First-principles data

formula; space group; theory; magnetic moment [μB per atom]
rubidium copper silver carbide Rb₂CuAgC₄; No. 164; hybrid DFT (HSE06); 0.00